First-principles data

PBEsol on HSE06 geometries predicts that V_N–Si_B in zinc-blende boron nitride (charge 0, spin 1, about C3v symmetry, nucleus: N with 3 B at 1.55 to 1.57 Å and 1 Si at 1.85 Å, 1.85 Å from the atom with the most spin, mean of 3 alike) has an a_iso(¹⁴N) of 6.51 MHz, an axial part b of the ¹⁴N hyperfine interaction (A∥ = a_iso + 2b) of 1.05 MHz, an e²Qq/h (¹⁴N) of -0.98 MHz and a site spin magnetisation (Voronoi-cell integration) of 0.039 electrons.

r²SCAN on HSE06 geometries gives Ge on Al's site next to interstitial N in wurtzite AlN (space group P63mc) (charge -1, spin 1/2, about Cs symmetry, nucleus: N with 3 Al at 1.87 to 1.89 Å and 1 Ge at 1.96 Å, 1.96 Å from the atom with the most spin, mean of 2 alike) (remark: this charge is never the stable one; in a test radical the isotropic part was over 25% off the all-electron value) an a_iso(¹⁴N) of 54.5 MHz and an axial part b of the ¹⁴N hyperfine interaction (A∥ = a_iso + 2b) of 6.14 MHz.

r²SCAN on HSE06 geometries predicts that Li_Ga–Ge_Ga in alpha-gallium mononitride (charge 0, spin 1/2, about Cs symmetry, nucleus: N with 4 Ga at 1.94 to 1.96 Å, 2.99 Å from the atom with the most spin, mean of 2 alike) (remark: in a test radical the isotropic part was over 25% off the all-electron value) has an a_iso(¹⁴N) of 4.82 MHz and an axial part b of the ¹⁴N hyperfine interaction (A∥ = a_iso + 2b) of 2.80 MHz.